Q: What does r2SCAN give for CoGe2 (C2/m)?
A: The shortest Co–X distance (X in the first shell) is 2.363 angstrom and the d_max from Co to its first coordination shell is 2.600 angstrom.

Task: estimate the r2SCAN result for TaHf3N (Pm-3m).
Answer: lattice parameter a 4.431 angstrom, theoretical density 13.94 g/cc and mean nearest-neighbour (NN) spacing 2.399 angstrom